DFT results

HSEsol gives CaZnGa$_3$ [I4mm, no. 107] an electronic density of states near the Fermi level (within about 0.2 eV) of 0.170 states/eV per atom.
BEEF-vdW gives the (100) surface of CaCo2P2 [P4/nmm] (15.4 Å film) an electronic density of states near the Fermi level (within about 0.2 eV) of 0.629 states/eV per atom.
EV93 gives Y$_4$AgAl$_3$(110) [P4/mmm, no. 123] (film 7.5 angstroms in thickness) an electronic density of states near the Fermi level (within about 0.2 eV) of 1.037 states/eV per atom.
DFT (r2SCAN) predicts that the (100) surface of HoCo2Si2 [No. 139] (3.8 Å film) has an electronic density of states near the Fermi level (within about 0.2 eV) of 0.774 states/eV per atom, a spin polarization P close to the Fermi level of -20.19 % and a maximum site-projected spin moment of 3.831 Bohr magnetons.
DFT-PBEsol gives the (110) surface of RuPtZnAl [F-43m] (12.7 Å film) (remark: doubtful) an electronic density of states near the Fermi level (within about 0.2 eV) of 0.543 states/eV per atom.
HSEsol predicts that HfNi$_2$B$_2$(100) [I4/mmm, no. 139] (film 6.8 angstroms in thickness) has an electronic density of states near the Fermi level (within about 0.2 eV) of 0.708 states/eV per atom.
hybrid DFT (HSE06) predicts that Hf$_2$VCN$_2$(11-20) [P3m1, no. 156] (film 9.4 angstroms in thickness) has an electronic density of states near the Fermi level (within about 0.2 eV) of 0.257 states/eV per atom.
r2SCAN+rVV10 gives Sc2NiGa [P4/mmm] an electronic density of states near the Fermi level (within about 0.2 eV) of 0.541 states/eV per atom and an average Fermi velocity of 4.265 10⁵ m/s.
hybrid DFT (HSE06) predicts that the (001) surface of CaMgAuAl [C2/m] (7.6 Å film) has an electronic density of states near the Fermi level (within about 0.2 eV) of 0.339 states/eV per atom.
hybrid DFT (HSE06) predicts that L12 Cu$_3$Zn(111) (film 8.4 angstroms in thickness) (remark: doubtful: the k-mesh, or the interpolation on it, may be too coarse) has an electronic density of states near the Fermi level (within about 0.2 eV) of 0.248 states/eV per atom.
DFT (r2SCAN) gives a (010) surface slab of MoRuNi (roughly 8 angstroms thick, using the ordered phase's crystallographic axes) an electronic density of states near the Fermi level (within about 0.2 eV) of 1.032 states/eV per atom.
vdW-DF2 gives a 2D slab of TaMoSe$_4$ [Pmma, no. 51] (3 monolayers) an electronic density of states near the Fermi level (within about 0.2 eV) of 0.622 states/eV per atom.
rev-vdW-DF2 predicts that Rh$_4$Ni [I4/m, no. 87] has an electronic density of states near the Fermi level (within about 0.2 eV) of 1.519 states/eV per atom.
DFT-PBEsol predicts that NaMoF$_6$(001) [Fm-3m, no. 225] (film 12.6 angstroms in thickness) has an electronic density of states near the Fermi level (within about 0.2 eV) of 0.921 states/eV per atom, a spin polarization P close to the Fermi level of 99.94 % and a maximum site-projected spin moment of 0.648 Bohr magnetons.
hybrid DFT (HSE06) gives TaMn$_4$Al$_3$(110) [P4/mmm, no. 123] (film 10.6 angstroms in thickness) an electronic density of states near the Fermi level (within about 0.2 eV) of 0.376 states/eV per atom, a spin polarization P close to the Fermi level of -26.08 % and a maximum site-projected spin moment of 4.047 Bohr magnetons.
DFT-PBEsol gives the (001) surface of NiB [Cmcm] (8.9 Å film) an electronic density of states near the Fermi level (within about 0.2 eV) of 0.287 states/eV per atom.
DFT (r2SCAN) predicts that Au5Cu [P4/mmm] has an electronic density of states near the Fermi level (within about 0.2 eV) of 0.258 states/eV per atom.
DFT-PBEsol predicts that a (101) surface slab of Mg$_5$PdAg$_4$ (~13 Å thick ({510} of the parent cubic lattice), outermost Ag replaced by Cu) has an electronic density of states near the Fermi level (within about 0.2 eV) of 0.331 states/eV per atom.
r2SCAN+SOC gives AgCu$_9$(100) [Cmmm, no. 65] (film 7.3 angstroms in thickness) (remark: doubtful: the k-mesh, or the interpolation on it, may be too coarse) an electronic density of states near the Fermi level (within about 0.2 eV) of 0.293 states/eV per atom.
DFT-PBEsol predicts that a (110) surface slab of MnBiO$_4$ (roughly 8 angstroms thick, using the ordered phase's crystallographic axes, outermost oxygen atoms replaced by selenium) has an electronic density of states near the Fermi level (within about 0.2 eV) of 0.348 states/eV per atom, a spin polarization P close to the Fermi level of 93.89 % and a maximum site-projected spin moment of 2.811 Bohr magnetons.
N12 predicts that the (101) surface of Fe4Zn3 [I4/mmm] (8.6 Å film) has an electronic density of states near the Fermi level (within about 0.2 eV) of 0.913 states/eV per atom, a spin polarization P close to the Fermi level of -19.93 % and a maximum site-projected spin moment of 2.568 Bohr magnetons.
PBEsol+D3(BJ) predicts that SrCaAg$_3$ [Cmcm, no. 63] has an electronic density of states near the Fermi level (within about 0.2 eV) of 0.473 states/eV per atom.
HSE12s gives the (110) surface of ZrCo2Al [Fm-3m] (8.5 Å film) an electronic density of states near the Fermi level (within about 0.2 eV) of 0.437 states/eV per atom, a spin polarization P close to the Fermi level of -30.82 % and a maximum site-projected spin moment of 1.755 Bohr magnetons.
hybrid DFT (HSE06) gives Y$_4$BiTe$_3$(100) [I4/mmm, no. 139] (film 9.2 angstroms in thickness) (remark: doubtful) an electronic density of states near the Fermi level (within about 0.2 eV) of 0.404 states/eV per atom.
hybrid DFT (HSE06) predicts that a (010) surface slab of Ba$_2$YS$_3$ (roughly 13 angstroms thick, using the ordered phase's crystallographic axes, outermost sulfur atoms replaced by tellurium) has an electronic density of states near the Fermi level (within about 0.2 eV) of 0.333 states/eV per atom.
HISS+SOC gives Y$_2$ScZr$_3$N$_6$(010) [C2/m, no. 12] (film 4.9 angstroms in thickness) an electronic density of states near the Fermi level (within about 0.2 eV) of 0.308 states/eV per atom.
DFT (r2SCAN) predicts that WIrO$_4$(010) [Cmmm, no. 65] (film 10.0 angstroms in thickness) has an electronic density of states near the Fermi level (within about 0.2 eV) of 0.358 states/eV per atom.
DFT (r2SCAN) predicts that a (10-10) surface slab of Pd$_6$Sn$_2$Si (roughly 12 angstroms thick, using the ordered phase's crystallographic axes, outermost palladium atoms replaced by nickel) has an electronic density of states near the Fermi level (within about 0.2 eV) of 0.345 states/eV per atom.
DFT-PBEsol gives Sr$_2$YCu$_3$O$_6$(101) [P4/mmm, no. 123] (film 10.7 angstroms in thickness) (remark: doubtful) an electronic density of states near the Fermi level (within about 0.2 eV) of 0.297 states/eV per atom.
r2SCAN+SOC gives La$_4$Pd$_2$Sn$_5$(110) [C2/m, no. 12] (film 8.6 angstroms in thickness) an electronic density of states near the Fermi level (within about 0.2 eV) of 0.583 states/eV per atom.
vdW-DF-C09 predicts that Ca2NiC2 [P-3m1] has an electronic density of states near the Fermi level (within about 0.2 eV) of 0.527 states/eV per atom.
mBEEF gives Hf$_2$GaN(11-20) [R-3m, no. 166] (film 9.5 angstroms in thickness) an electronic density of states near the Fermi level (within about 0.2 eV) of 0.385 states/eV per atom.